crystal	symmetry	system	theory	remark	result
bromoform (CHBr₃)	P6₃	external pressure of 8 GPa	vdW-DF-cx	-	calculated Eg 3.16 eV
PbGeS₂O₈	R-3m	-	MACE-MPA-0 (machine-learned potential)	-	softest optical mode frequency at q = 0 (negative if unstable) -73.32 cm⁻¹
LiMg2AlSe4	I-4	-	HSE12+SOC	-	C13 37.38 GPa; C33 61.05 GPa; C44 25.87 GPa; Hill-averaged Poisson ratio 0.316; polycrystalline longitudinal elastic wave velocity vl 4.607 km s⁻¹; vt (polycrystal) 2.388 km s⁻¹
C₄H₇BrINTe₂	Cc	+2% uniaxial deformation along [001], cell otherwise fixed	DFT-HSE06	doubtful: a control may not isolate what it is meant to, or may not be quite as described	calculated smallest valence-to-conduction band gap at the same k-point 2.808 eV; orientationally averaged effective hole mass (harmonic average) 2.406 m_0
AgW₃	Fm-3m	using the FeW₃ cell parameters	DFT-PBEsol	-	average DOS within approximately ±0.2 eV of the Fermi level 1.085 states/eV per atom; mean magnitude of the group velocity on the Fermi surface 2.664 10⁵ m/s
TaMnNiRh	I-4m2	-0.75% [001] uniaxial strain	DFT-PBEsol	-	V/N 13.1 A^3/atom
W4S2Te3Se3	Pm	-	r2SCAN+rVV10	-	V/N 21.8 A^3/atom
Au5AgSb	P4/mmm	-3% biaxial strain in the (100) plane	DFT-PBEsol	-	average DOS within approximately ±0.2 eV of the Fermi level 0.384 states/eV per atom; energy relative to the unstrained structure 8.932 meV atom⁻¹; average in-plane stress (tensile positive) -2.686 GPa
ordered Cd₀.₂Zn₀.₈Se	I-4m2	using the PbZn₄Se₅ cell parameters	TASK	-	orientationally averaged effective hole mass (harmonic average) 0.356 m_0
CIN	Pmmn	-	HISS	-	calculated smallest valence-to-conduction band gap at the same k-point 5.480 eV
NbWSe₂Te₂	P3m1	biaxially strained by +1% in the (0001) plane, cell otherwise fixed	rev-vdW-DF2	doubtful: the average over energy may be far from the value at the Fermi level itself, and can even change the other way	average DOS within approximately ±0.4 eV of the Fermi level 0.481 states/eV per atom
ordered In₀.₅Sc₀.₅N	P-6m2	-	N12	-	V/N 13.8 A^3/atom
Sr₂Zr₃O₈	C2/m	-	DFT-r2SCAN	-	V/N 15.4 A^3/atom
SbNO	I2₁2₁2₁	-1.5% [001] uniaxial strain	DFT-PBEsol	-	V/N 19.9 A^3/atom
ordered NiZr₀.₅Ti₀.₅	C2/m	-	MACE-MPA-0 (machine-learned potential)	-	V/N 15.4 A^3/atom
CaOsPtSi2	I-4m2	-	DFT (LDA)	-	V/N 16.3 A^3/atom
Al₄PAsSb₂	I-42m	-	TASK	-	effective mass of electrons 0.32 m_0
MgHgZn2Te4	Amm2	-	DFT-r2SCAN	-	calculated Eg 0.92 eV
Li₂BeSn	F-43m	-	DFT-PBEsol	-	average DOS within approximately ±0.2 eV of the Fermi level 0.029 states/eV per atom; isotropic shear modulus μ (Hill approximation) 45.58 GPa; modulus of elasticity (Hill average) 106.4 GPa; C11 92.93 GPa; C12 33.57 GPa; C44 60.77 GPa
Pb₃Hf₂S₇	I4/mmm	-	DFT-PBEsol	-	V/N 24.1 A^3/atom
Fe₂Ir₃	C2/m	collinear up-up-down state	TM	-	average DOS within approximately ±0.4 eV of the Fermi level 1.045 states/eV per atom; spin polarization P close to the Fermi level -6.51 %; largest atomic spin magnetic moment 2.637 μ_B
NiCuAl₃	Imm2	-	WC	-	average DOS within approximately ±0.2 eV of the Fermi level 0.290 states/eV per atom
CaAuAs	P-6m2	+2.4% uniaxial strain along [1-100], other dimensions held	DFT-PBEsol	-	reflectance R at λ = 589 nm 46.67 %; refractive index at 589 nm 3.676; Im(ñ) at 589 nm 2.389; refractive index at 193 nm 1.437; Im(ñ) at 193 nm 1.905
TiCu₂Al₅	I4/mmm	-	DFT-r2SCAN	-	V/N 14.2 A^3/atom
BaGa₂B₂S₇	R32	-	SCAN0	-	calculated smallest valence-to-conduction band gap at the same k-point 3.833 eV
La₄Au₃Li	Pmm2	-	DFT-r2SCAN	-	average DOS within approximately ±0.2 eV of the Fermi level 0.846 states/eV per atom
InAl₃SbAs₃	P3m1	-	DFT-r2SCAN	-	calculated Eg 0.91 eV
BeHgGe₂As₄	P1	-	PET-OMAD-S (machine-learned potential)	-	isotropic shear modulus μ (Hill approximation) 32.99 GPa; modulus of elasticity (Hill average) 84.37 GPa; maximum phonon frequency at Γ (simulation cell) 550.9 cm⁻¹; energy relative to the I-42m ordering 11.53 meV atom⁻¹; Hill-averaged Poisson ratio 0.279; polycrystalline longitudinal elastic wave velocity vl 4.188 km s⁻¹
KH₂PO₃Se	Cm	strained +3.6% in shear between [100] and [010]	HSE06@PBE	-	calculated Eg 5.09 eV
C₁₂H₁₄Cl₂N₂O₈	P-1	external pressure of 4.5 GPa	GW (G₀W₀@r2SCAN)	-	calculated smallest valence-to-conduction band gap at the same k-point 6.001 eV
C4H5BrClN3	P-1	at 1 GPa	HSE06+D3(BJ)	-	calculated Eg 3.34 eV
Cu2NiSn	P4/mmm	-	MACE-MPA-0 (machine-learned potential)	-	C44 54.66 GPa; Hill-averaged Poisson ratio 0.337; polycrystalline longitudinal elastic wave velocity vl 4.546 km s⁻¹; vt (polycrystal) 2.253 km s⁻¹; elastic Debye temperature θD 313.4 K